Simulation summary

Q: What does DFT (PBEsol) give for tetragonal hafnium zirconate [P-4m2] (+0.5% isotropic strain within the (001) plane) (remark: without LO-TO splitting)?
A: The highest optical phonon frequency at Γ is 649 cm-1.